Simulation summary

amorphous phase of InGaZnO4 (3 K/ps quench), Ga atom (neighbours O at 1.83, 1.85 and 1.90 Å; nearest metal Ga at 3.12 Å; 1.83 Å from the defect) with the most spin in its sphere at an O vacancy (charge +1; the missing O was bonded to 1 Ga and 3 Zn; nearest metals Ga at 1.8 Å, Zn at 2.1 Å, Zn at 2.9 Å, Zn at 3.1 Å and Ga at 3.3 Å); r²SCAN (remark: a learned potential made the glass; it may ionize in a larger cell; this form is never the stable one in HSE06); s-channel spin population in the atom's projector augmented-wave sphere: 0.115 electrons; l = 1 projected spin population in the atom's PAW augmentation sphere: 0.115 electrons; n_d↑ − n_d↓ in the atom's PAW sphere: 0.000 electrons